We ran DFT-PBEsol on Sr2NaO2I [R-3m] and found that its lowest optical phonon at the zone centre (negative if imaginary) is 43.81 cm⁻¹, its mean electronic relative permittivity is 3.814 and its long-wavelength refractive index (mean over directions) is 1.953. We ran DFT-r2SCAN on Cd1 Hg1 S5 Zn3 [R3m, No. 160] and found that its density is 5.070 g/cm³, its mean distance to the nearest neighbour is 2.388 Å, its lattice constant a is 3.934 Å, its lattice constant c is 49.07 Å and its mean distance from the S site to its 4 nearest neighbours is 2.429 Å. When AgInTe2 [P3m1] (-1.6% biaxial strain in the (0001) plane) is calculated with MACE-MPA-0 (machine-learned potential), the energy relative to the unstrained cell is 3.510 meV/atom and the mean in-plane stress, positive in tension is -1.022 GPa. We ran DFT-r2SCAN on Mo6 Nb1 W1 [P4/mmm, No. 123] and found that its reflectance at 589 nm is 57.87 %, its refractive index at 589 nm is 3.832 and its refractive index at 193 nm is 0.939. When ordered Mg0.2Cd0.8Te [R3m, No. 160] is calculated with DFT-r2SCAN, the energy of formation is -0.66 eV/atom. When Al1 I1 S1 [P21/m, No. 11] is calculated with PBEsol+D3 (remark: doubtful: it relaxed to a cell whose proportions differ from the given one's by over 8%), the volume is 27.6 Å³/atom. When Hf3 Se7 Te3 Ti2 [P3m1, No. 156] is calculated with rev-vdW-DF2, the energy of formation is -1.10 eV/atom. We ran BLYP on Ir3PtCu2 [P4mm] and found that its computed band gap is 0.00 eV. We ran DFT-r2SCAN on AgCu2Sn4 [C2/m] and found that its density of states within about 0.2 eV of the Fermi level is 0.356 states/eV per atom, its shear modulus (Hill average) is 19.78 GPa, its Young's modulus (Hill average) is 54.39 GPa, its Poisson's ratio (Hill average) is 0.375, its longitudinal speed of sound in a polycrystal is 3.519 km/s and its transverse speed of sound in a polycrystal is 1.574 km/s. We ran EAM (force field) on Ni7 Pd2 Pt2 [C2/m, No. 12] and found that its volume is 12.2 Å³/atom. When Nb7 Pb1 [I4/mmm, No. 139] is calculated with DFT-r2SCAN, the volume is 18.8 Å³/atom. We ran DFT-r2SCAN on Al2 C1 Sc4 Si1 Zr2 [I4/mmm, No. 139] and found that its volume is 21.0 Å³/atom.